DFT results

compound; system; method; remark; segregation energy from the film's middle (negative if favorable) [eV per Gd]
a free-standing (-111) film of 6 cation layers cut from monoclinic (P21/c) HfO2; with 2 H2O taken up on each face, doped with 2 Gd for Hf and 1 O vacancy per 44 Å² cell, dopants in the outermost cation layer; r2SCAN+rVV10; this method missed its lab check; -1.027